Crystal; Symmetry; Case; Functional; Remark; Result
2H-MoSe2 (P63/mmc) with a substitutional C_Se density of 6.7×10²⁰ cm⁻³ (2.08% of the Se sublattice); -; bulk layered crystal, periodic array of neutral dopants, at the undoped r2SCAN+rVV10 lattice, no spin-orbit coupling; r²SCAN on r²SCAN+rVV10 geometries; "not checked against measurements; other states lie between the host-like edges"; calculated bandgap shift upon doping, measured between the host-like band edges 0.137 eV
Si0.5Ge0.5(100)-2×1 with one Cl saturating the dangling bond of each dimer atom; -; etch step Cl2(g) → Cl (held as an anion, near the surface but with no covalent bond to it) + Cl (on the site's neighbour Ge and the site's own Si), with the surface's Ge-Si (the named bond) parted (the first reaction of Cl2 near the Si-Ge dimer bond of (*Ge)2(*GeCl)SiCl), near the site: one Ge that starts bonded to Cl at 2.16, Si at 2.40, Si at 2.41 and Si at 2.46 Å, 1.22 nm² cell; HSE06-D3(BJ)//r²SCAN+rVV10 with a ωB97M-V cluster correction; "r2SCAN+rVV10 missed its lab check on barriers; another bond may react more easily; one random arrangement of the alloy"; "intrinsic activation barrier (referenced to the adsorbed reactants) 0.93 eV; barrier height relative to the separated reactants 0.76 eV; reverse barrier height 0.50 eV; effective activation energy Ea,eff (greatest rise from any state to any later state) 0.93 eV"
a-In-Zn-O (cation ratio In:Zn = 5:1); -; O atom (neighbours In at 2.05 Å (which has 5 O), In at 2.14 Å (6 O), In at 2.20 Å (6 O)), defect-free, quenched sample 5, 1 eV broadening, energy scale calibrated to ZnO's measured peak; LAK with a full core hole on r²SCAN geometries; "such values missed their lab check; a learned potential made the glass"; "rising-edge energy at 0.25 Mb in the O K-edge absorption spectrum 531.14 eV; centroid energy of the O K-edge absorption spectrum between 528 and 548 eV 538.22 eV; O K-edge XANES peak energy (peak 1 of 3) 533.1 eV; hν at the 2nd of 3 O K-edge absorption maxima 536.4 eV; O K-edge photoabsorption peak location (no. 3 of 3) 540.1 eV"
β-Si3N4(0001) slab with 6.0 NH2 and 6.0 NH surface sites per nm²; -; reaction N-H* + BF3 → N-BF2* + HF (first ligand exchange), 1.50 nm² cell; HSE06-D3(BJ)//r²SCAN+rVV10; -; "calculated E_LUMO − E_HOMO of the thin slab before the step (surface states counted) 4.15 eV; E_HOMO (slab, vs. vacuum, before reaction) -4.86 eV; vacuum-referenced LUMO level of the slab prior to the reaction -0.71 eV; calculated thin-slab band gap with surface states for the activated complex 4.60 eV; calculated electronic gap of the thin slab model with its surface states following the reaction and release of any volatile product 4.50 eV; position of the slab's highest filled level on the vacuum scale following the reaction and release of any volatile product -5.38 eV"
WSe2; P6_3/mmc, no. 194; 2H polytype, in shear on (10-10) along [-12-10], other stresses relaxed; optB88-vdW; not checked against measurements; engineering shear strain γm corresponding to the stress maximum 21 %
a-Ga-Zn-O (cation ratio Ga:Zn = 1:1); -; "O atom (bonded to 1 Ga and 2 Zn; 3.31 Å from the defect) at interstitial H (charge +1; as a hydroxyl; nearest metals Zn at 2.5 Å, Ga at 2.5 Å, Zn at 2.5 Å, Zn at 2.6 Å and Ga at 2.8 Å)"; r2SCAN meta-GGA; "such values missed their lab check; a learned potential made the glass; includes a lasting rearrangement of the glass"; "nuclear quadrupole coupling constant C_Q of ¹⁷O 5.15 MHz; electric field gradient asymmetry parameter 0.62"
hydroxylated rutile SnO2(110), with 4.7 terminal OH and 4.7 bridging OH per nm²; -; ordered monolayer of the aminosilane C14H16F17NSi (O-H* + R-SiMe2(NMe2) → O-SiMe2R* + HNMe2, R = 1H,1H,2H,2H-perfluorodecyl), 2.33 molecules per nm², 1 per cell; rev-vdW-DF2; "this kind of calculation missed its lab check; sensitive to the slab's thickness"; height of the monolayer's topmost atom above that of the uncoated surface, excluding hydrogen atoms 11.5 Å
gas-phase dissociative electron attachment e⁻ + Ru(vtms)(CO)4 → Ru(vtms)(CO)3⁻ (rearranged) + CO; -; vtms: vinyltrimethylsilane; B2GP-PLYP-D3(BJ)//ωB97X-D3(BJ); not checked against measurements; thermodynamic threshold energy at 0 K -0.51 eV
Si; Fd-3m, no. 227; V interstitial at the perfect 60° dislocation, Burgers vector 1/2⟨110⟩, line along ⟨110⟩, glide plane (111), core structure: glide set, with a 5/7 ring and its core atoms paired along the line, one defect per 15.4 Å of line; r2SCAN meta-GGA; this method missed its lab check; Eb to the dislocation (q = +2, Eb > 0 attractive) 0.34 eV
Al2SbAs; P-4m2, no. 115; Ir(Al) center, an ordered alloy; G₀W₀@r²SCAN + r²SCAN+rVV10 relaxation energies; "spin-orbit coupling matters here, and is left out; less sure for a partly filled d or f shell; a charge may not be stable; not converged with the cell's size; not checked against measurements"; "(+/2+) charge transition level above the VBM 0.06 eV; (-/0) charge transition level above the VBM 1.31 eV"
monoclinic HfO2; -; C(O)–La(Hf) complex, on the O site with 3 Hf neighbours at a mean 2.08 Å, net spin 2 μB at charge +1 and 1 μB at charge 0, in a metastable form at charge 0; r²SCAN + one-dimensional multiphonon theory with HSE06 coupling; "it has rearranged away from the named sites; one charge is never the lowest (negative U); other routes probably dominate; such values missed their lab check badly, and real capture can be far faster"; direct non-radiative multiphonon capture cross-section for electrons at 300 K, defect initially in charge state +1 1e-21 cm²
P substituting for the Si of a Si dangling bond with three N back-bonds near the interface of Si3N4 on the polar faces of Al0.25Ga0.75N; -; 5.1 Å into the amorphous Si3N4 from interface 2, the N face, (000-1), of Al0.25Ga0.75N against Si3N4; TASK; "one site in one model; a metastable level in HSE06; the glass itself may hold the carrier; a nearby site is lower; a lower state of another sort isn't counted; the same calculation in HSE06 missed its lab check"; ε(+1/0) − E_VBM, Al0.25Ga0.75N 0.87 eV
an O vacancy with added 2 H near the interface of amorphous SiO2 on β-Ga2O3(-201); -; 1.0 Å into the β-Ga2O3 from interface 1; HSE06 hybrid DFT; "one site in one model; a metastable level; includes a wider rearrangement of the stack; its depth differs with its charge; this method missed its lab check"; "ε(+2/+1) − E_VBM(β-Ga2O3) 3.96 eV; ε(+1/0) − E_VBM(β-Ga2O3) 2.72 eV"
bare Co(0001) facet; -; reaction NH3 → NH2* + H* (dissociative adsorption), 0.84 nm² cell; r²SCAN+rVV10; -; "zero-point correction to Ea from the adsorbed state -0.21 eV; zero-point vibrational energy (ZPVE) correction to the TS energy, relative to the separated reactants -0.11 eV; zero-point energy correction to the adsorption energy before reaction 0.10 eV; zero-point energy correction to the reaction energy from the separated reactants to the product -0.06 eV"
amorphous 1:3:2 indium-gallium-zinc oxide; -; Ga atom (bonded to 4 O at 1.82 to 1.90 Å), defect-free, quenched sample 8; r²SCAN with semicore states; "such values missed their lab check; a learned potential made the glass"; C_Q(⁷¹Ga) -19.4 MHz
2H-MoTe2; -; K(Mo) center, with the pure elements as reservoirs; rev-vdW-DF2 with HSE06 band edges; not checked against measurements; "formation energy ΔEf with the Fermi level at the center of the bandgap 3.60 eV; q minimizing the formation energy E_f(q) at EF = Eg/2 above the VBM -1 e"
bare wurtzite ZnO(10-10); -; C atom (bonded to 3 H and O) of intact adsorbed MeOH, coverage 0.75 per nm²; r²SCAN ΔSCF on r²SCAN+rVV10 geometries; not checked against measurements; "C 1s XPS chemical shift from C bound to 3 H and one O in gaseous methanol -0.69 eV; initial-state part of the C 1s shift (relative to C bonded to 3 H and O in gaseous MeOH) 0.85 eV; final-state (screening) part of the C 1s shift (relative to C bonded to 3 H and O in gaseous MeOH) -1.54 eV"
silanol-terminated SiO2 (α-cristobalite, (101) face) with 4.9 single ≡Si–OH sites per nm²; -; "Cl atom (in Cl2H2O2W; bonded to W; accepting an H bond from O) of the adsorbed product of the step O-WCl3(OH)* + H2O → O-WCl2(OH)2* + HCl (earlier: WCl5 binds at O-H and loses Cl as HCl, then H2O replaces the grafted group's Cl with OH, releasing HCl), coverage 0.61 per nm²"; r²SCAN+rVV10; the product may have lower forms; "chlorine–tungsten bond length 2.45 Å; hydrogen-bond distance to the H of the donor O–H group 2.14 Å; perpendicular height above the outermost heavy atom of the adsorbate-free substrate 1.4 Å"
the gas-phase dissociative electron attachment e⁻ + Mo(acac) → Mo⁻ + acac; -; acac: acetylacetonato; CCSD(T)//ωB97X-D3(BJ); "not checked against measurements; a ground state's spin is unsure"; thermodynamic threshold energy at 0 K 2.44 eV
Au; Fm-3m, no. 225; free-standing (111) slab, 5 nm thick,, 21 atomic layers, 300 K, current along [10-1], by projection on atomic spheres; r2SCAN meta-GGA; -; "proportion of the total ballistic conductance G_bal in atomic plane 7, counting from the top 4.8 %; proportion of the total ballistic conductance G_bal in atomic plane 8, counting from the top 4.8 %; proportion of the total ballistic conductance G_bal in atomic plane 9, counting from the top 4.7 %; proportion of the total ballistic conductance G_bal in atomic plane 10, counting from the top 4.8 %; proportion of the total ballistic conductance G_bal in atomic plane 11, counting from the top 4.7 %; proportion of the total ballistic conductance G_bal in atomic plane 12, counting from the top 4.8 %"
a single Co adatom at a close-packed step of Mo(110); -; -; r²SCAN+rVV10; "this method missed its lab check on metal adatoms; functionals disagree on its spin; the slab's magnetism may be an artefact"; adatom adsorption energy at the lower step edge, referenced to the isolated atom (negative if bound) -4.737 eV
amorphous Nb2O5; -; reaction Nb-O + HF → Nb-F + H-O of one molecule with one Nb-O bond, at one 3.99 Å bond picked for a low transition state, with the attacked Nb bonded to 6 O, and the leaving O to 2 Nb at angles of 55° and 167° to the bond; r²SCAN+rVV10; "this method missed its lab check on reaction energies; a learned potential made the glass; other bonds change too; the search is unsure in glasses with a metal; the molecule falls apart with no barrier; the attacked bond doesn't fully break; counted from a lower form of the glass"; "ΔrG at 25 °C and gas partial pressures of 1 bar each -1.02 eV; ΔrG at 400 °C and gas partial pressures of 1 bar each -0.47 eV; ΔrG at 900 °C and gas partial pressures of 1 bar each 0.23 eV"
a-In-Zn-O (cation ratio In:Zn = 1:5); -; "O atom (bonded to 3 Zn; to 4 Zn without the defect; 3.85 Å from the defect) at an O vacancy with one H 3.5 Å away (charge -1; as H on metal; the missing O was bonded to 1 In and 3 Zn; the metals nearest to the vacant site are In at 1.6 Å, Zn at 1.9 Å, Zn at 2.6 Å, Zn at 2.6 Å and Zn at 3.0 Å)"; r2SCAN meta-GGA; "not checked against measurements; a learned potential made the glass; metals trap two of the electrons, and in HSE06 such forms are almost never as stable as charge +1; includes a lasting rearrangement of the glass; without the cell's charged background, about 0.2 eV higher per unit of positive charge; with the core hole its sign may differ"; "initial-state contribution to the O 1s binding energy shift from the average over O atoms in the defect-free film -0.69 eV; O 1s BE shift (initial state only, same atom, defective minus pristine) -0.07 eV"
clean Pt(111) single-crystal surface; -; ordered monolayer of the sulfonic acid C10H5F17O3S (R-SO3H → RSO3* + ½ H2, R = 1H,1H,2H,2H-perfluorodecyl), 3 molecules per nm², 1 per cell; rev-vdW-DF2; this kind of calculation missed its lab check; height of the monolayer's topmost atom above that of the uncoated surface, excluding hydrogen atoms 13.2 Å